First-principles data

r2SCAN+rVV10 predicts that chromium-doped Hf0.5Zr0.5O2 in the polar Pca2_1 phase, Cr on 12.5% of cation sites with compensating V_O on 3.12% of O sites (σ = 0, Hf14Zr14Cr4O62 SQS (one configuration), monodomain, direction 1 = longest axis, direction 3 = +P defined from the fluorite structure) (remark: not checked against measurements) has a piezoelectric coefficient e33 of -2.13 C m⁻², a piezoelectric coefficient e31 of -1.42 C m⁻², a piezoelectric coefficient e32 of -1.43 C m⁻², a piezoelectric coefficient e15 of -0.16 C m⁻² and a piezoelectric coefficient e24 of 0.52 C m⁻².
r2SCAN+rVV10 predicts that a 3-atom Rh cluster on Ge(100)-(2×1), with one H on each dimer atom (lowest form found, including any reaction with the surface) (remark: it reacts with the surface, and a lower structure may well be missing) has a shortest Rh-Rh internuclear distance in the cluster of 2.93 Å, a nearest-neighbour distance to surface H of 1.62 Å, a total Bader charge of the cluster of -1.17 e, a total Hirshfeld spin moment of the cluster of 0.3 μB and a metal–support adhesion energy of the whole cluster, with the free cluster held in its adsorbed shape (positive if bound) of 11.29 eV.
optB88-vdW//r2SCAN+rVV10 predicts that the reaction O-H* + Hf(NMe2)4 → O-Hf(NMe2)3* + HNMe2 (Hf(NMe2)4 = tetrakis(dimethylamido)hafnium) at a full inhibitor layer of ethanol (bound by EtOH + OH* → C2H5O* + H2O; 3.4 per nm²) on amorphous MoO3 slab with a surface OH density of 4.1 per nm², modeling the native oxide on molybdenum (slab cell with a surface area of 1.46 nm²) (remark: not checked against measurements; from a constrained structure, not a true saddle; its electronic state is in doubt; may be too low, as electrons probably enter the slab's coarsely sampled conduction band; one patch of a glass that a learned potential made) has an ETS − EIS, with the adsorbed state as initial state (IS) of 0.59 eV.
HISS gives a Pd_Si center in β-Si3N4 (total magnetic moment 1 μB for q = +1 and 2 μB for q = 0) (remark: the spin is unsure; this method missed its lab check) a donor level (+1/0) above Ev of 0.52 eV and a donor level (+1/0) below Ec of 6.10 eV.
r2SCAN gives a Rh_Al center in α-Al2O3 (R-3c, No. 167) (total magnetic moment 1 μB for q = -1 and 2 μB for q = -2) (remark: such energies were too low in their lab check) a classical (Franck-Condon) emission energy for radiative electron capture at charge -1 of 0.19 eV, a Franck-Condon photoionization energy for electron release from charge -2 of 3.30 eV, a vertical transition energy for radiative hole capture, initial charge state -2 of 3.85 eV and a vertical hole photoionization energy of the defect in charge state -1 of 6.96 eV.
HSE06 on r2SCAN geometries predicts that an O atom (bonded to 4 In; 3.56 Å from the defect) at an O vacancy (charge +2; the missing O was bonded to 3 In; nearest metals In at 2.5 Å, In at 2.7 Å, In at 2.8 Å, In at 2.9 Å and In at 3.6 Å) in a-In2O3 (remark: such values missed their lab check; a learned potential made the glass) has a C_Q(¹⁷O) of 2.74 MHz.
B3LYP-D4/C-PCM with no outer waters predicts that the [VO2F3]²⁻ dianion in the aqueous phase (singlet trigonal-bipyramidal complex) has a maximum harmonic frequency ω_max of 957 cm^-1.
r2SCAN-D4//ωB97X-D3(BJ) (ωB97X-V for some structures) predicts that the gas-phase ligand exchange WOCl4 + Zn(C2H5)2 → WO(C2H5)Cl3 + Zn(C2H5)Cl (remark: not checked against measurements) has an enthalpy of activation at 298 K (singlet pathway, from separated reactants) of -25.7 kJ/mol.
PBEsol at r2SCAN's lattice gives a nearest-neighbor W_Hf–C_O pair in monoclinic HfO2 (charge state -1, 4-fold coordinated O site, C1 symmetry) a bond length r(C–W) in the defect centre of 1.873 Å.
r2SCAN-D4//ωB97X-D3(BJ) predicts that the gas-phase ion-pair formation e⁻ + tBuOH → OtBu⁺ (rearranged) + H⁻ + e⁻ (parent molecule: tert-butanol) (remark: not checked against measurements) has an Eth (thermochemical, 0 K) of 9.50 eV.
r2SCAN+rVV10 predicts that a pseudomorphic Cu film on Ni(110) (3 monolayers) has a work function (WF) of 4.48 eV, a shortest distance between the first layer and substrate Ni atoms of 2.48 Å, a Bader charge q per atom, first atomic layer of 0.02 e, an absolute Hirshfeld spin moment per atom of the top layer of 0.02 μB and a d-band center of the top layer relative to the Fermi level of -2.46 eV.
rev-vdW-DF2 gives one magnesium atom on free-standing monolayer 1H-TaS2 with one tantalum vacancy (as adsorbed) (remark: the same calculation in r2SCAN+rVV10 missed its lab check) a magnitude of z relative to the sheet midplane of 0.00 Å.
RPBE ΔSCF on r2SCAN+rVV10 geometries gives a B atom (bonded to 4 H and B) of intact adsorbed B2H6 on bare NiSi(010), in the setting Pnma, whose b is the shortest axis (coverage 0.89 per nm²) (remark: not checked against measurements; the thin slab distorts; the surface is metastable, as it has a lower form; at best metastable, as a reacted form is lower; a bond of the surface opens) a B 1s binding energy shift with respect to B bound to 4 H and another B in gaseous B2H6 (adsorbate-free surface's work function added) of -3.17 eV.
HSE06 ΔSCF on r2SCAN+rVV10 geometries predicts that a Hf atom (in C8H21HfN2O; bonded to O and 2 N, and to 2 O of the surface) of the adsorbed product of the step O-Hf(NEt2)3* + H2O → O-Hf(NEt2)2(OH)* + HNEt2 (earlier: Hf(NEt2)4 binds at O-H and loses NEt2 as HNEt2) on α-cristobalite SiO2(101) with 4.9 single silanols per nm² (coverage 0.61 per nm²) (remark: its lab check passed, but had no case like this; its calibration, in a metal, may not carry over; the product may have lower forms; less sure for a transition metal in a compound) has a binding energy Eb of the hafnium 4f7/2 level with respect to the vacuum level of the surface without adsorbates (calibrated to one measured line) of 21.10 eV.
transition-state theory with Eckart tunneling on ωB97M-V//ωB97X-D3(BJ) gives the gas-phase oxidative addition Ru(C2H5)Cp(CO) + SiH2Cl2 → RuH(SiHCl2)(C2H5)Cp(CO) (remark: this method missed its lab check on rates; may be far slower at low pressure) a log10 rate constant (cm3 molecule-1 s-1, 100 °C, high-P limit) of -20.7, a log10 rate constant (cm3 molecule-1 s-1, 200 °C, high-P limit) of -19.5, a log10 rate constant (cm3 molecule-1 s-1, 300 °C, high-P limit) of -18.7 and a log10 rate constant (cm3 molecule-1 s-1, 400 °C, high-P limit) of -18.1.
rev-vdW-DF2 predicts that IrH(CO)3 on Al/Ir-terminated IrAl(110) (remark: this method missed its lab check; some starts fell apart, so it may be short-lived) has a ΔEf [Ir(s), CH4(g), H2O(g), H2(g) reference] of 3.69 eV.
ωB97M-V//ωB97X-D3(BJ) gives gaseous TiCl(NEt2) (name: chloro(diethylamido)titanium) (remark: not checked against measurements) an IP_ad of 6.32 eV.
optB88-vdW//rev-vdW-DF2 predicts that the dissociation of SiH3N(C(CH3)(NCH3))(CH3)* into Me-amd* and SiH3* on Ru(10-15) (Me-amd: N,N'-dimethylacetamidinate) (remark: the same calculation in rev-vdW-DF2 missed its lab check; it probably has a faster way to split; further bonds break past the saddle) has a transition-state energy relative to the adsorbed reactant of 0.87 eV and a saddle-point energy with respect to the gaseous reactant of -3.49 eV.
ωB97M-V/SMD//B3LYP-D4 predicts that the aqueous cleavage of the Ge-O bond of Ge(OH)3-OSiH3 (a cluster model of SiGe's oxide) by HO2⁻ (keeping its O-O bond) (1 M etchant, 3 more waters treated explicitly, associative channel) (remark: this method missed its lab check) has a gas-phase electronic contribution to ΔG‡ at 25 °C of 56.0 kJ/mol, an implicit-solvent correction to the activation free energy at 25 °C of -8.9 kJ/mol, a ZPE part of the Gibbs barrier (25 °C) of -3.3 kJ/mol, a thermal enthalpy term ΔH‡_therm of the Gibbs energy of activation at 25 °C of -1.7 kJ/mol and an entropy correction (-TΔS) to the Gibbs activation energy at 25 °C of 3.4 kJ/mol.
r2SCAN gives a Ga atom (bonded to 4 O; 3.61 Å from the defect) at interstitial H (charge -1; as H on metal; nearest metals Zn at 1.7 Å, In at 1.8 Å, In at 2.8 Å, Ga at 3.3 Å and Zn at 3.5 Å) in a-InGaZnO4 (cooling rate 3 K/ps) (remark: not checked against measurements; a learned potential made the glass; usually not the lowest form at this charge; without the cell's charged background, about 0.2 eV higher per unit of positive charge; with the core hole its sign may differ) an initial-state Ga 1s core-level shift (CLS) from the mean Ga binding energy in the defect-free film of -0.13 eV and an initial-state Ga 1s core-level shift (CLS) from the same atom's binding energy in the pristine structure of -0.01 eV.
r2SCAN+rVV10 predicts that an O atom (bonded to O, and to Si of the surface; one of 2 alike) of intact adsorbed O3 on hydrogen-passivated Si0.5Ge0.5(100)-2×1 surface (one H on each dimer atom) (surface concentration Γ = 0.82 nm⁻²) (remark: one random arrangement of the alloy; at best metastable, as a reacted form is lower; a bond of the surface opens) has an O-O bond distance of 1.47 Å, a length of the O-Si bond to the substrate of 1.70 Å and a height above the topmost non-hydrogen atom of the adsorbate-free surface of 0.7 Å.
ωB97M-V//r2SCAN+rVV10 predicts that the reaction O-H* + HfCl4 → O-HfCl3* + HCl (first ligand exchange) on hydroxylated hexagonal La2O3(0001) with a surface OH concentration of 10.0 × 10¹⁴ cm⁻² (lateral cell area of 1.20 nm²) (remark: not checked against measurements; other bonds change too) has an adsorption energy prior to reaction, negative for binding of -4.02 eV, a ΔE_rxn from the separated reactants to the separated products of -2.28 eV, a pre-desorption reaction energy, from separated reactants to adsorbed products of -3.00 eV and a product desorption energy of 0.71 eV.
r2SCAN+rVV10 gives a free-standing Hf0.5Zr0.5O2 slab (parent phase: monoclinic P21/c, orientation: (-101), cation layers: 8) (hafnium and zirconium in alternating planes, 1 × (replacement of 3 O with 2 N) on each side per 35 Å² surface cell) (remark: the same calculation in HSE06 missed its lab check; the k-mesh can miss a band edge) an ionisation energy from the bulk band edge (mean of both faces) of 6.97 eV.
CCSD(T)//ωB97X-D3(BJ) predicts that the gas-phase dissociative ionization e⁻ + Si(vinyl)F → Si(vinyl) + F⁺ + 2 e⁻ (remark: not checked against measurements) has an Eth (thermochemical, 0 K) of 23.62 eV.
ωB97M-V//ωB97X-D3(BJ) gives gaseous WCl5(SMe2) (name: pentachloro(dimethyl sulfide)tungsten) (remark: not checked against measurements; far from the other functionals) an IP_vert of 8.41 eV, an IP_ad of 8.19 eV, an AEA of 3.43 eV and a VDE (anion) of 3.66 eV.
RPBE gives a P_Ru center in RuAl (Pm-3m, No. 221) (remark: not checked against measurements) a ΔEf relative to the most stable P site (Ru-rich limit set by E_f = 0 for a native defect) of 3.12 eV, a ΔEf relative to the most stable P site (Al-rich limit set by E_f = 0 for a native defect) of 1.04 eV and a defect formation energy relative to the lowest-energy P site, with chemical potentials halfway between their extremes of 2.08 eV.
ωB97M-V//ωB97X-D3(BJ) predicts that gaseous GeF4(PMe3) (name: tetrafluoro(trimethylphosphine)germanium) has a contribution of germanium 4s atomic orbitals to the molecular orbital holding the excess electron in the dissociated anion of 38 %, a contribution of fluorine 2p atomic orbitals to the molecular orbital holding the excess electron in the dissociated anion of 35 %, a contribution of germanium 4p atomic orbitals to the molecular orbital holding the excess electron in the dissociated anion of 21 %, a contribution from outside the free atoms' occupied shells to the added electron's orbital in the fragmented anion of 5 % and a spatial extent (rms radius) of the excess-electron orbital in the fragmented anion of 1.7 Å.
r2SCAN-D4/SMD//B3LYP-D4 gives the aqueous reaction SiF2(NH2)(N(SiH3)2) + H3PO4 → SiF2(NH2)(OP(O)(OH)2) + SiH3(NHSiH3) (1 M undissociated species in pure water, implicit solvent only) (remark: checked against only a few measurements) a Gibbs free energy of reaction at 25 °C of -30.2 kJ/mol.
r2SCAN predicts that interstitial N in BN (F-43m) (in its lowest form at each charge) (remark: not checked against measurements) has a donor level (+1/0) above Ev of 1.31 eV, a pressure dependence of the (+1/0) level above EV, d(ET − EV)/dP of 1 meV/GPa and a linear pressure coefficient of E_CBM − ε(+1/0) of 2 meV/GPa.
r2SCAN gives substitutional ruthenium on an titanium site in a-TiB2 (averaged over sites) (remark: not checked against measurements; a learned potential made the glass; some hops differ from the host atom's; sites were chosen for an easy hop of the host's atom) a binding energy with an adjacent titanium vacancy, positive when binding is favorable of 0.00 eV and an excess activation energy of vacancy-mediated hopping over Ti's own (hop barrier difference less vacancy binding) of -0.05 eV.
transition-state theory on optB88-vdW//r2SCAN+rVV10 predicts that the reaction Mo(PhEt)2 → C16H19Mo* + H* (by C-H scission, on the surface's metal atoms; Mo(PhEt)2 = bis(ethylbenzene)molybdenum) at a full inhibitor layer of butylphosphonic acid (bound by BuPO3H2 → PC4H10O3* + ½ H2; 5.6 per nm²), less one molecule per cell, on clean TiN(100) (10 Pa gas pressure, 1.78 nm² cell) (remark: not checked against measurements; from a constrained structure, not a true saddle; with estimated vibrations) has a lg of the reactive collision probability at the surface at 250 °C of -29.7.
HSE06 (partly with r2SCAN force constants) + T-matrix and Boltzmann transport predicts that a Pd_C center in cubic diamond (C) (charge state +1, 1 unpaired electron, free-carrier scattering neglected, defect concentration 1 × 10²⁰ cm⁻³) (remark: the same calculation in r2SCAN missed its lab check on dopants that give free carriers; leaves out scattering by the defect's spin or reorientation; rough, as its spin state depends on the k-points) has a phononic thermal conductivity kph at 200 K of 532 W/m-K, a phononic thermal conductivity kph at 400 K of 430 W/m-K and a phononic thermal conductivity kph at 600 K of 406 W/m-K.